Simulation summary

Task: estimate the r²SCAN result for Cu3Mn2O6 in C2/m, No. 12 (remark: the magnetic order is undecided).
Answer: largest atomic moment 2.38 μB, magnetisation 0.00 T and lead of parallel spins over the best other order -0.9 meV per magnetic atom

Q: What does r²SCAN give for Ho6Ir2Cd in P-6, No. 174?
A: The volume is 26 Å³ per atom.

Q: What does r²SCAN give for Tl3TaS4 in P-43m, No. 215?
A: The formation energy is -0.7 eV per atom.

Q: What does r2SCAN+rVV10 give for CuMoI4 in Pmc21, No. 26?
A: The density is 5.70 g/cm³, the energy above competing phases is 100 meV/atom and the cohesive energy is 2.88 eV/atom.

Q: What does r2SCAN+D4 give for phosphorus pentachloride in P-43m, No. 215?
A: The density is 1.93 g/cm³ and the energy above competing phases is 25 meV/atom.
In experiments on PCl5 (tetragonal, P4/n), the density is 2.12 g/cm³ (X-ray density, X-ray diffraction).

Q: What does PBE give for CaPt2Al in R-3m, No. 166?
A: The volume is 18 Å³ per atom.

Q: What does r²SCAN give for LiSrCaFeN2 in P42/m?
A: The volume is 17 Å³ per atom.

Task: estimate the HSE06 result for CsBi2F7 in C2/c, No. 15.
Answer: calculated band gap 6.4 eV